Simulation summary

Hf4Tl2Sn (Cmmm); SCAN (remark: doubtful: it includes the strain energy of another functional's geometry); energy of mixing from Hf4Tl3 and Hf4Sn3 in the P6/mmm structure: -15.67 meV/atom